Computed values

Q: What does PBEsol give for AuCuGa4 (Pmn21, #31) (remark: doubtful: the result may have an error that comes from the set-up or the analysis)?
A: The Cu-site bond length averaged over the 9 nearest neighbours is 2.642 Å.